Within r²SCAN-D4/SMD//B3LYP-D4, aqueous Si-Ge scission with OH⁻ as the etching species (SiH2(OH)-Ge(GeH3)3 cluster for SiGe) (3 additional explicit water molecules, 1 M etchant, associative mechanism) (remark: this method missed its lab check) is found to have a complexation free energy at 25 °C (reactant complex minus separated reactants) of -15.9 kJ mol⁻¹, a G_rel of the 1st TS (forming Si–O bond, 25 °C, zero at separated reactants) of 38.0 kJ mol⁻¹, a free energy of intermediate 1 (adduct) at 25 °C with respect to the separated reactants of 13.5 kJ mol⁻¹, a Gibbs free energy change ΔG on going from the separated reactants to the second TS (Si–Ge scission) at 25 °C of 19.0 kJ mol⁻¹, a ΔG of the second intermediate vs. separated reactants (bond broken, new group bound to the center, 25 °C) of -52.5 kJ mol⁻¹ and a G(TS3, H transfer) − G(isolated reactants) at 25 °C of -33.6 kJ mol⁻¹.

Within ωB97M-V/C-PCM//B3LYP-D4, the breaking of the germanium-germanium bond in Ge(GeH3)(OH)2-GeH3 (a molecular model of germanium) by the OH⁻ ion in water (3 additional explicit water molecules, 1 M etchant, associative mechanism) (remark: this method missed its lab check) is found to have a complexation free energy at 25 °C (reactant complex minus separated reactants) of 5.5 kJ mol⁻¹, a relative Gibbs energy of TS1 (Ge-O bond forming and H transfer, 25 °C, separated reactants taken as zero) of 31.2 kJ mol⁻¹, a free energy of intermediate 1 (adduct) at 25 °C with respect to the separated reactants of 16.0 kJ mol⁻¹, a free energy of the second transition state (Ge–Ge bond breaking) with respect to the isolated reactants at 25 °C of 38.1 kJ mol⁻¹, a ΔG of the second intermediate vs. separated reactants (bond broken, new group bound to the center, 25 °C) of 31.5 kJ mol⁻¹ and a G(TS3, H transfer) − G(isolated reactants) at 25 °C of 60.4 kJ mol⁻¹.

the reaction of H2SO4 with Si(OSiH3)2F–OSiH3 (model compound for SiO2) that cleaves the Si–O linkage in aqueous solution (associative reaction path, 1 M etchant as a preformed complex, 3 added explicit waters) was studied in ωB97M-V/SMD//B3LYP-D4 (remark: this method missed its lab check), where its complexation free energy at 25 °C (reactant complex minus separated reactants) equals 31.3 kJ mol⁻¹, its G_rel of the 1st TS (forming Si–O bond, 25 °C, zero at separated reactants) equals 61.9 kJ mol⁻¹, its free energy of intermediate 1 (adduct) at 25 °C with respect to the separated reactants equals 58.2 kJ mol⁻¹, its second-intermediate free energy referenced to the free reactants (adduct, 25 °C) equals 75.4 kJ mol⁻¹ and its ΔG of the product complex vs. separated reactants (25 °C) equals 45.1 kJ mol⁻¹.

Within PBE0-D3(BJ)/SMD//B3LYP-D4, Si-Si bond cleavage in SiH(SiH3)2-SiH3 (a cluster model of silicon) by F⁻ in aqueous solution (3 additional explicit water molecules, 1 M etchant, direct pathway without adduct formation) (remark: this method missed its lab check) is found to have a complexation free energy at 25 °C (reactant complex minus separated reactants) of 36.9 kJ mol⁻¹, a Gibbs energy of the first transition state relative to the separated reactants (Si-F forms, Si-O forms and Si-Si breaks, 25 °C) of 129.6 kJ/mol, a relative Gibbs energy ΔG of the intermediate (bond cleaved, incoming group bound to the central atom, 25 °C, separated reactants as zero) of 119.5 kJ mol⁻¹, a relative free energy of the second transition structure (H transfer) at 25 °C, with the sum of the isolated reactants set to zero of 120.5 kJ mol⁻¹ and a ΔG of the product complex vs. separated reactants (25 °C) of 13.7 kJ mol⁻¹.

the aqueous cleavage of the Si-O bond of Si(OH)2(O⁻)-OSiH3 (a cluster model of SiO2 in an alkali) by water (helped by H3PO4) (3 additional explicit water molecules, 1 M etchant, associative mechanism) was studied in LC-ωPBE-D3(BJ)/SMD//B3LYP-D4 (remark: this method missed its lab check), where its complexation free energy at 25 °C (reactant complex minus separated reactants) equals -54.6 kJ mol⁻¹, its G_rel of the 1st TS (forming Si–O bond, 25 °C, zero at separated reactants) equals -7.6 kJ mol⁻¹, its free energy of intermediate 1 (adduct) at 25 °C with respect to the separated reactants equals -14.9 kJ mol⁻¹, its second-intermediate free energy referenced to the free reactants (adduct, 25 °C) equals -8.7 kJ mol⁻¹, its ΔG(INT3, adduct) vs. separated reactants at 25 °C equals -1.8 kJ mol⁻¹ and its ΔG(isolated reactants → Si–O cleavage TS4) at 25 °C equals 3.3 kJ mol⁻¹.

Within LC-ωPBE-D3(BJ)/SMD//B3LYP-D4, the Ta–N bond-breaking step in wet etching of surface-oxidized tantalum nitride by aqueous H2O2 (TaO(OH)2-NHTaO(OH)2 cluster, no O–O scission) (3 extra explicit H2O, [etchant] = 1 M, incoming ligand coordinates to the metal first) (remark: this method missed its lab check; includes the metal's uptake of water; the metal may hold too few waters; forms with a further bridge, which can be much lower, were left out) is found to have a complexation free energy at 25 °C (reactant complex minus separated reactants) of -81.0 kJ mol⁻¹, a G_rel of the 1st TS (forming Ta–O bond, 25 °C, zero at separated reactants) of -79.5 kJ mol⁻¹, a Gibbs free energy at 25 °C of intermediate Int1 (after the metal binds a new ligand other than water, before bond cleavage) referenced to the infinitely separated reactants of -89.5 kJ mol⁻¹, a Gibbs free energy change from the isolated reactants to the second transition state (involving 2 H transfers) at 25 °C of -90.7 kJ mol⁻¹, a relative Gibbs energy ΔG of INT2 (bond uncleaved, incoming non-water group bound to the metal, 25 °C, separated reactants as zero) of -98.8 kJ mol⁻¹ and a ΔG of the product complex vs. separated reactants (25 °C) of -131.8 kJ mol⁻¹.

the reaction of HF with Si(NH2)3–NHBH2 (model compound for SiBN) that cleaves the Si–N linkage in aqueous solution (3 additional explicit water molecules, 1 M etchant, associative mechanism) was studied in LC-ωPBE-D3(BJ)/SMD//B3LYP-D4 (remark: this method missed its lab check), where its complexation free energy at 25 °C (reactant complex minus separated reactants) equals -2.6 kJ mol⁻¹, its G_rel of the 1st TS (forming Si–F bond, 25 °C, zero at separated reactants) equals 5.3 kJ mol⁻¹, its free energy of intermediate 1 (adduct) at 25 °C with respect to the separated reactants equals -47.5 kJ mol⁻¹, its relative free energy ΔG of transition state 2 (Si–O bond making accompanied by 2 H transfers) at 25 °C with the separated reactants taken as zero equals 24.6 kJ mol⁻¹, its second-intermediate free energy referenced to the free reactants (adduct, 25 °C) equals -58.6 kJ mol⁻¹ and its Gibbs energy ΔG at 25 °C of the third TS referenced to the separated reactants (Si–N bond rupture accompanied by 2 hydrogen transfers) equals 32.5 kJ mol⁻¹.

the aqueous cleavage of the Si-B bond of Si(OH)3-BH3⁻ (a cluster model of boron-doped silicon) by OH⁻ (3 extra explicit H2O, [etchant] = 1 M, dissociative mechanism) was studied in ωB97M-V/C-PCM//B3LYP-D4 (remark: this method missed its lab check; continuum solvation is poor at so high a charge), where its complexation free energy at 25 °C (reactant complex minus separated reactants) equals 16.5 kJ mol⁻¹, its Gibbs energy of the first transition state relative to the separated reactants (Si-B breaks and 2 H transfers, 25 °C) equals 138.4 kJ/mol, its Gibbs free energy of the intermediate (bond cleaved, nothing in its place) relative to the separated reactants at 25 °C equals 32.5 kJ mol⁻¹, its ΔG‡(TS2) with respect to the separated reactants for Si–O bond formation at 25 °C equals 61.9 kJ mol⁻¹ and its ΔG of the product complex vs. separated reactants (25 °C) equals -105.4 kJ mol⁻¹.

Within PBE0-D3(BJ)/SMD//B3LYP-D4, the aqueous oxidation of the Si-H bond of Si(OH)F2-H by peracetic acid (3 further explicit waters, etchant at 1 mol/L, multistep oxidation) (remark: this method missed its lab check) is found to have a complexation free energy at 25 °C (reactant complex minus separated reactants) of 19.7 kJ mol⁻¹, a relative Gibbs energy of TS1 (Si-O bond forming and H transfer, 25 °C, separated reactants taken as zero) of 32.0 kJ mol⁻¹, a free energy of intermediate 1 (adduct) at 25 °C with respect to the separated reactants of 32.9 kJ mol⁻¹, a second-intermediate free energy referenced to the free reactants (adduct, 25 °C) of 35.0 kJ mol⁻¹, a free-energy change at 25 °C on going from the isolated reactants to the third transition state (formation of the Si-O bond) of 55.5 kJ mol⁻¹ and a ΔG(INT3, adduct) vs. separated reactants at 25 °C of 25.6 kJ mol⁻¹.

Within r²SCAN-D4/SMD//B3LYP-D4, the aqueous cleavage of the Ge-F bond of [GeF5-F]²⁻ by water (helped by HF) (3 extra explicit H2O, [etchant] = 1 M, dissociative mechanism) (remark: this method missed its lab check; continuum solvation is poor at so high a charge) is found to have a complexation free energy at 25 °C (reactant complex minus separated reactants) of 2.0 kJ mol⁻¹, a Gibbs energy of the first transition state relative to the separated reactants (Ge-F breaks and H transfer, 25 °C) of 76.9 kJ/mol, a Gibbs free energy of the intermediate (bond cleaved, nothing in its place) relative to the separated reactants at 25 °C of 70.5 kJ mol⁻¹ and a ΔG of the product complex vs. separated reactants (25 °C) of 15.7 kJ mol⁻¹.

Within r²SCAN-D4/SMD//B3LYP-D4, the aqueous cleavage of the Si-O bond of Si(OH)3-OPO(OH)2 (a cluster model of phosphosilicate glass) by water (helped by H3PO4) (3 additional explicit water molecules, 1 M etchant, associative mechanism) (remark: this method missed its lab check) is found to have a complexation free energy at 25 °C (reactant complex minus separated reactants) of -25.8 kJ mol⁻¹, a G_rel of the 1st TS (forming Si–O bond, 25 °C, zero at separated reactants) of 25.6 kJ mol⁻¹, a free energy of intermediate 1 (adduct) at 25 °C with respect to the separated reactants of 10.9 kJ mol⁻¹, a second-intermediate free energy referenced to the free reactants (adduct, 25 °C) of 17.3 kJ mol⁻¹, a ΔG(TS3, Si–O cleavage) vs. separated reactants at 25 °C of 21.5 kJ mol⁻¹ and a ΔG of the product complex vs. separated reactants (25 °C) of -13.5 kJ mol⁻¹.

Within r²SCAN-D4/SMD//B3LYP-D4, the aqueous cleavage of the B-O bond of B(OH)2-OSi(OH)3 (a cluster model of borosilicate glass) by H2O2 (keeping its O-O bond) (3 additional explicit water molecules, 1 M etchant, associative mechanism) (remark: this method missed its lab check) is found to have a complexation free energy at 25 °C (reactant complex minus separated reactants) of 9.9 kJ mol⁻¹, a free energy of intermediate 1 (adduct) at 25 °C with respect to the separated reactants of 31.7 kJ mol⁻¹, a relative free energy of the second transition structure (H transfer) at 25 °C, with the sum of the isolated reactants set to zero of 41.5 kJ mol⁻¹, a second-intermediate free energy referenced to the free reactants (adduct, 25 °C) of 45.0 kJ mol⁻¹, a ΔG(TS3, B–O cleavage) vs. separated reactants at 25 °C of 47.5 kJ mol⁻¹ and a ΔG of the product complex vs. separated reactants (25 °C) of 14.9 kJ mol⁻¹.

Si-O bond breaking by H2O, with assistance from H3PO4, in the water-solvated Si(OH)F2-OSiH3 cluster model of SiO2 (3 additional explicit water molecules, 1 M etchant, associative mechanism) was studied in ωB97M-V/SMD//B3LYP-D4 (remark: this method missed its lab check), where its complexation free energy at 25 °C (reactant complex minus separated reactants) equals 12.6 kJ mol⁻¹, its G_rel of the 1st TS (forming Si–O bond, 25 °C, zero at separated reactants) equals 38.6 kJ mol⁻¹, its free energy of intermediate 1 (adduct) at 25 °C with respect to the separated reactants equals 33.8 kJ mol⁻¹, its relative free energy of the second transition structure (H transfer) at 25 °C, with the sum of the isolated reactants set to zero equals 40.6 kJ mol⁻¹, its second-intermediate free energy referenced to the free reactants (adduct, 25 °C) equals 39.3 kJ mol⁻¹ and its ΔG(INT3, adduct) vs. separated reactants at 25 °C equals 40.1 kJ mol⁻¹.

the Br2-induced oxidation in water of the Ge–Te linkage in a GeH2(OH)–TeGeH3 cluster representing GeTe (3 additional explicit water molecules, 1 M etchant, stepwise oxidation) was studied in r²SCAN-D4/SMD//B3LYP-D4 (remark: this method missed its lab check), where its complexation free energy at 25 °C (reactant complex minus separated reactants) equals 11.3 kJ mol⁻¹, its ΔG(INT) vs. separated reactants (bond intact, 25 °C) equals -74.0 kJ mol⁻¹ and its ΔG of the product complex vs. separated reactants (25 °C) equals -152.0 kJ mol⁻¹.

the wet-etch step in which water, with the help of H3PO4(aq), cleaves the Si-O bond of SiF3-OB(OH)2 (model cluster for borosilicate glass) (3 additional explicit water molecules, 1 M etchant, associative mechanism) was studied in PBE0-D3(BJ)/SMD//B3LYP-D4 (remark: this method missed its lab check), where its complexation free energy at 25 °C (reactant complex minus separated reactants) equals 21.8 kJ mol⁻¹, its G_rel of the 1st TS (forming Si–O bond, 25 °C, zero at separated reactants) equals 33.2 kJ mol⁻¹, its free energy of intermediate 1 (adduct) at 25 °C with respect to the separated reactants equals 16.9 kJ mol⁻¹, its second-intermediate free energy referenced to the free reactants (adduct, 25 °C) equals 7.7 kJ mol⁻¹, its ΔG(INT3, adduct) vs. separated reactants at 25 °C equals 36.7 kJ mol⁻¹ and its ΔG(isolated reactants → Si–O cleavage TS4) at 25 °C equals 39.8 kJ mol⁻¹.

Within LC-ωPBE-D3(BJ)/SMD//B3LYP-D4, the aqueous cleavage of the Si-Ge bond of Si(GeH3)F2-GeH3 (a cluster model of SiGe) by HF (3 further explicit waters, etchant at 1 mol/L, associative path) (remark: this method missed its lab check) is found to have a complexation free energy at 25 °C (reactant complex minus separated reactants) of 29.1 kJ mol⁻¹, a relative Gibbs energy of TS1 (Si-F bond forming and H transfer, 25 °C, separated reactants taken as zero) of 31.3 kJ mol⁻¹, a free energy of intermediate 1 (adduct) at 25 °C with respect to the separated reactants of 20.2 kJ mol⁻¹, a Gibbs free energy change ΔG on going from the separated reactants to the second TS (Si–Ge scission) at 25 °C of 80.9 kJ mol⁻¹, a ΔG of the second intermediate vs. separated reactants (bond broken, new group bound to the center, 25 °C) of 79.2 kJ mol⁻¹ and a ΔG of the product complex vs. separated reactants (25 °C) of -71.0 kJ mol⁻¹.

Within PBE0-D3(BJ)/SMD//B3LYP-D4, the aqueous cleavage of the Ge-O bond of GeH3-OH by H2O2 (keeping its O-O bond) (3 additional explicit water molecules, 1 M etchant, associative mechanism) (remark: this method missed its lab check) is found to have a complexation free energy at 25 °C (reactant complex minus separated reactants) of 17.3 kJ mol⁻¹, a first transition-state Gibbs energy referenced to infinitely separated reactants (germanium–oxygen bond formation and 4 hydrogen transfers, 25 °C) of 81.1 kJ mol⁻¹, a G(adduct intermediate) − G(separated reactants) at 25 °C of 30.8 kJ mol⁻¹ and a ΔG of the product complex vs. separated reactants (25 °C) of 21.9 kJ mol⁻¹.

the aqueous cleavage of the Ge-O bond of Ge(OH)2F-OGe(OH)3 (a cluster model of GeO2) by HCl (3 further explicit waters, etchant at 1 mol/L, its parts already together, associative path) was studied in ωB97M-V/SMD//B3LYP-D4 (remark: this method missed its lab check), where its complexation free energy at 25 °C (reactant complex minus separated reactants) equals 10.2 kJ mol⁻¹, its G_rel of the 1st TS (forming Ge–Cl bond, 25 °C, zero at separated reactants) equals 12.6 kJ mol⁻¹, its free energy of intermediate 1 (adduct) at 25 °C with respect to the separated reactants equals 1.1 kJ mol⁻¹, its relative free energy of the second transition structure (H transfer) at 25 °C, with the sum of the isolated reactants set to zero equals 9.9 kJ mol⁻¹, its second-intermediate free energy referenced to the free reactants (adduct, 25 °C) equals 6.0 kJ mol⁻¹ and its ΔG(TS3, Ge–O cleavage) vs. separated reactants at 25 °C equals 25.6 kJ mol⁻¹.

Within r²SCAN-D4/SMD//B3LYP-D4, the aqueous oxidation of the Si-H bond of Si(OSiH3)3-H (a cluster model of silicon's native oxide) by peracetic acid with HF (3 further explicit waters, etchant at 1 mol/L, its parts already together, multistep oxidation) (remark: this method missed its lab check) is found to have a complexation free energy at 25 °C (reactant complex minus separated reactants) of 32.4 kJ mol⁻¹, a G(adduct intermediate) − G(separated reactants) at 25 °C of 62.0 kJ mol⁻¹, a Gibbs energy of the second transition state relative to the separated reactants (H-O forms, Si-H breaks, O-O breaks and 2 H transfers, 25 °C) of 65.2 kJ/mol and a ΔG of the product complex vs. separated reactants (25 °C) of -427.8 kJ mol⁻¹.

Within ωB97M-V/SMD//B3LYP-D4, the cleavage of the Sc–O bond by aqueous F⁻ in the Sc(OH)F(H2O)-OSc(OH)2(H2O) cluster model of Sc2O3 (3 extra explicit H2O, [etchant] = 1 M, incoming ligand coordinates to the metal first) (remark: this method missed its lab check; includes the metal's uptake of water; the metal may hold too few waters; forms with a further bridge, which can be much lower, were left out) is found to have a complexation free energy at 25 °C (reactant complex minus separated reactants) of -61.1 kJ mol⁻¹, a G_rel of the 1st TS (forming Sc–F bond, 25 °C, zero at separated reactants) of -28.3 kJ mol⁻¹, a Gibbs free energy of the intermediate (bond intact, new non-water ligand on the metal) relative to the separated reactants at 25 °C of -89.8 kJ mol⁻¹, a Gibbs free energy change ΔG on going from the separated reactants to the second TS (Sc–O scission) at 25 °C of -37.3 kJ mol⁻¹ and a ΔG of the product complex vs. separated reactants (25 °C) of -64.2 kJ mol⁻¹.

the aqueous cleavage of the Ti-N bond of Ti(NH2)3-NHTi(NH2)3 (a cluster model of a nitrogen-rich nitride of Ti) by HF with H3O⁺ (microsolvated by 3 additional H2O, c(preassociated etchant) = 1 mol/L, entering ligand first adds to the metal center) was studied in LC-ωPBE-D3(BJ)/SMD//B3LYP-D4 (remark: this method missed its lab check; includes the metal's uptake of water; the metal may hold too few waters; forms with a further bridge, which can be much lower, were left out), where its complexation free energy at 25 °C (reactant complex minus separated reactants) equals -565.9 kJ mol⁻¹, its G_rel of the 1st TS (forming Ti–F bond, 25 °C, zero at separated reactants) equals -542.3 kJ mol⁻¹, its Gibbs free energy at 25 °C of intermediate Int1 (after the metal binds a new ligand other than water, before bond cleavage) referenced to the infinitely separated reactants equals -612.5 kJ mol⁻¹, its Gibbs free energy change from the isolated reactants to the second transition state (involving 2 H transfers) at 25 °C equals -495.4 kJ mol⁻¹, its relative Gibbs energy ΔG of INT2 (bond uncleaved, incoming non-water group bound to the metal, 25 °C, separated reactants as zero) equals -537.8 kJ mol⁻¹ and its ΔG of the product complex vs. separated reactants (25 °C) equals -647.7 kJ mol⁻¹.

Within ωB97M-V/C-PCM//B3LYP-D4, the aqueous cleavage of the Si-Si bond of Si(OSiH3)2(SiH3)-SiH3 (a cluster model of silicon under its native oxide) by water (model with 3 extra explicit waters, reacting directly in pure water without forming an adduct) (remark: this method missed its lab check) is found to have a complexation free energy at 25 °C (reactant complex minus separated reactants) of 35.0 kJ mol⁻¹, a ΔG(TS1) vs. separated reactants (Si-O forms, Si-Si breaks, H transfer, 25 °C) of 101.5 kJ mol⁻¹, a relative Gibbs energy ΔG of the intermediate (bond cleaved, incoming group bound to the central atom, 25 °C, separated reactants as zero) of 82.6 kJ mol⁻¹, a Gibbs free energy change from the isolated reactants to the second transition state (involving 3 H transfers) at 25 °C of 86.8 kJ mol⁻¹ and a ΔG of the product complex vs. separated reactants (25 °C) of -98.3 kJ mol⁻¹.

the breaking of the silicon-silicon bond in SiH2(SiH3)-SiH3 (a molecular model of silicon) by HF under aqueous conditions (no further explicit waters, etchant at 1 mol/L, direct path with no adduct) was studied in LC-ωPBE-D3(BJ)/SMD//B3LYP-D4 (remark: this method missed its lab check), where its complexation free energy at 25 °C (reactant complex minus separated reactants) equals 19.5 kJ mol⁻¹, its Gibbs energy of the transition state relative to the separated reactants (Si-F forms, Si-Si breaks and H transfer, 25 °C) equals 191.7 kJ/mol and its ΔG of the product complex vs. separated reactants (25 °C) equals -67.6 kJ mol⁻¹.

the cleavage of the Si–O bond in the Ga silicate model cluster Si(OH)3-OGa(OH)2(H2O) by aqueous HF in the presence of H3O⁺ (associative reaction path, 1 M etchant as a preformed complex, 3 added explicit waters) was studied in PBE0-D3(BJ)/SMD//B3LYP-D4 (remark: this method missed its lab check; includes the metal's uptake of water; the metal may hold too few waters; forms with a further bridge, which can be much lower, were left out), where its complexation free energy at 25 °C (reactant complex minus separated reactants) equals -28.4 kJ mol⁻¹, its relative Gibbs energy of TS1 (Si-F bond forming and H transfer, 25 °C, separated reactants taken as zero) equals 30.5 kJ mol⁻¹, its free energy of intermediate 1 (adduct) at 25 °C with respect to the separated reactants equals 20.9 kJ mol⁻¹, its Gibbs free energy change from the isolated reactants to the second transition state (involving 2 H transfers) at 25 °C equals 17.8 kJ mol⁻¹, its second-intermediate free energy referenced to the free reactants (adduct, 25 °C) equals 2.0 kJ mol⁻¹ and its Gibbs free energy change at 25 °C from the separated reactants to the third transition state (2 H transfers) equals 16.3 kJ mol⁻¹.

H3O⁺-mediated Ga–P bond hydrolysis in Ga(OH)2(H2O)–PH2 (GaP cluster model) in aqueous solution (with 3 extra water molecules treated explicitly, 1 mol L⁻¹ etchant, via hydrolysis) was studied in ωB97M-V/SMD//B3LYP-D4 (remark: this method missed its lab check; includes the metal's uptake of water; the metal may hold too few waters), where its complexation free energy at 25 °C (reactant complex minus separated reactants) equals -13.9 kJ mol⁻¹, its TS1 Gibbs energy minus the sum of the isolated reactant Gibbs energies (H transfer, T = 25 °C) equals 53.6 kJ mol⁻¹, its G_INT − ΣG(isolated reactants) at 25 °C for the intact-bond intermediate with nothing new on the metal apart from water equals 8.4 kJ mol⁻¹ and its ΔG of the product complex vs. separated reactants (25 °C) equals -10.7 kJ mol⁻¹.

the aqueous cleavage of the Si-C bond of Si(OH)3-CH2SiH3 (a cluster model of SiC or SiCO) by HF (3 further explicit waters, etchant at 1 mol/L, dissociative path) was studied in ωB97M-V/C-PCM//B3LYP-D4 (remark: this method missed its lab check), where its complexation free energy at 25 °C (reactant complex minus separated reactants) equals 18.1 kJ mol⁻¹, its TS1 Gibbs energy minus the sum of the isolated reactant Gibbs energies (H transfer, T = 25 °C) equals 158.3 kJ mol⁻¹, its Gibbs energy at 25 °C of intermediate 1 (bond not yet cleaved) with respect to the infinitely separated reactants equals 158.7 kJ mol⁻¹, its G(INT2) − G(separated reactants) at 25 °C (bond cleaved, no new bond in its place) equals 117.2 kJ mol⁻¹ and its ΔG of the product complex vs. separated reactants (25 °C) equals -81.2 kJ mol⁻¹.

Within ωB97M-V/C-PCM//B3LYP-D4, the aqueous cleavage of the Si-C bond of Si(OH)3-CH2SiH3 (a cluster model of SiC or SiCO) by HF2⁻ (3 further explicit waters, etchant at 1 mol/L, associative path) (remark: this method missed its lab check) is found to have a complexation free energy at 25 °C (reactant complex minus separated reactants) of 19.3 kJ mol⁻¹, a G_rel of the 1st TS (forming Si–F bond, 25 °C, zero at separated reactants) of 60.2 kJ mol⁻¹, a G(adduct intermediate) − G(separated reactants) at 25 °C of 37.4 kJ mol⁻¹, a Gibbs energy at 25 °C of the second activated complex (Si–C bond scission and 3 hydrogen transfers) taking the separated reactants as zero of 141.5 kJ mol⁻¹ and a ΔG of the product complex vs. separated reactants (25 °C) of -86.6 kJ mol⁻¹.

the reaction of H3PO4 with GaCl2(H2O)–PH2 (model compound for GaP) that cleaves the Ga–P linkage in aqueous solution (3 extra explicit H2O, [etchant] = 1 M, incoming ligand coordinates to the metal first) was studied in PBE0-D3(BJ)/SMD//B3LYP-D4 (remark: this method missed its lab check; includes the metal's uptake of water; the metal may hold too few waters), where its complexation free energy at 25 °C (reactant complex minus separated reactants) equals -3.1 kJ mol⁻¹, its G_rel of the 1st TS (forming Ga–O bond, 25 °C, zero at separated reactants) equals 37.4 kJ mol⁻¹, its Gibbs free energy at 25 °C of intermediate Int1 (after the metal binds a new ligand other than water, before bond cleavage) referenced to the infinitely separated reactants equals -26.2 kJ mol⁻¹, its Gibbs free energy change from the isolated reactants to the second transition state (involving 2 H transfers) at 25 °C equals 14.2 kJ mol⁻¹, its relative Gibbs energy ΔG of INT2 (bond uncleaved, incoming non-water group bound to the metal, 25 °C, separated reactants as zero) equals -12.4 kJ mol⁻¹ and its ΔG(TS3, Ga–P cleavage) vs. separated reactants at 25 °C equals 6.7 kJ mol⁻¹.

the aqueous cleavage of the Zr-O bond of Zr(OH)3-OZr(OH)3 (a cluster model of ZrO2) by H2O2 (keeping its O-O bond) (3 further explicit waters, etchant at 1 mol/L, a path on which the metal first binds the new group) was studied in r²SCAN-D4/SMD//B3LYP-D4 (remark: this method missed its lab check; includes the metal's uptake of water; the metal may hold too few waters; forms with a further bridge, which can be much lower, were left out), where its complexation free energy at 25 °C (reactant complex minus separated reactants) equals -48.7 kJ mol⁻¹, its G_rel of the 1st TS (forming Zr–O bond, 25 °C, zero at separated reactants) equals -37.8 kJ mol⁻¹, its Gibbs free energy at 25 °C of intermediate Int1 (after the metal binds a new ligand other than water, before bond cleavage) referenced to the infinitely separated reactants equals -58.8 kJ mol⁻¹, its relative free energy of the second transition structure (H transfer) at 25 °C, with the sum of the isolated reactants set to zero equals -62.5 kJ mol⁻¹, its relative Gibbs energy ΔG of INT2 (bond uncleaved, incoming non-water group bound to the metal, 25 °C, separated reactants as zero) equals -81.2 kJ mol⁻¹ and its Gibbs free energy of the third transition state (Zr–O bond formation with 3 H transfers) relative to the separated reactants at 25 °C equals -64.6 kJ mol⁻¹.

Within PBE0-D3(BJ)/SMD//B3LYP-D4, the aqueous cleavage of the Si-O bond of Si(OH)2-O in the ring Si(OH)2O(SiH2O)4 (a cluster model of SiO2) by F⁻ (3 additional explicit water molecules, 1 M etchant, associative mechanism) (remark: this method missed its lab check) is found to have a complexation free energy at 25 °C (reactant complex minus separated reactants) of 6.9 kJ mol⁻¹, a G_rel of the 1st TS (forming Si–F bond, 25 °C, zero at separated reactants) of 29.6 kJ mol⁻¹, a G(adduct intermediate) − G(separated reactants) at 25 °C of 20.7 kJ mol⁻¹, a Gibbs free energy change ΔG on going from the separated reactants to the second TS (Si–O scission) at 25 °C of 57.8 kJ mol⁻¹ and a ΔG of the product complex vs. separated reactants (25 °C) of 21.8 kJ mol⁻¹.

the aqueous cleavage of the Si-Si bond of Si(OH)3-SiH3 (a cluster model of silicon) by F⁻ (2 further explicit waters, etchant at 1 mol/L, associative path) was studied in LC-ωPBE-D3(BJ)/SMD//B3LYP-D4 (remark: this method missed its lab check), where its complexation free energy at 25 °C (reactant complex minus separated reactants) equals 4.4 kJ mol⁻¹, its G_rel of the 1st TS (forming Si–F bond, 25 °C, zero at separated reactants) equals 34.4 kJ mol⁻¹, its free energy of intermediate 1 (adduct) at 25 °C with respect to the separated reactants equals 19.9 kJ mol⁻¹, its free energy of the second transition state (Si–Si bond breaking) with respect to the isolated reactants at 25 °C equals 59.2 kJ mol⁻¹, its ΔG of the second intermediate vs. separated reactants (bond broken, new group bound to the center, 25 °C) equals 32.6 kJ mol⁻¹ and its G(TS3, H transfer) − G(isolated reactants) at 25 °C equals 30.4 kJ mol⁻¹.

the aqueous cleavage of the As-O bond of As(OH)2-OAs(OH)2 (a cluster model of the native oxide of a III-V compound of As) by acid hydrolysis with H3O⁺ (3 additional explicit water molecules, 1 M etchant, associative mechanism) was studied in ωB97M-V/SMD//B3LYP-D4 (remark: this method missed its lab check; probably too high, as the hydronium must stay beside the bond), where its complexation free energy at 25 °C (reactant complex minus separated reactants) equals 13.8 kJ mol⁻¹, its G(adduct intermediate) − G(separated reactants) at 25 °C equals 57.8 kJ mol⁻¹ and its ΔG of the product complex vs. separated reactants (25 °C) equals 22.8 kJ mol⁻¹.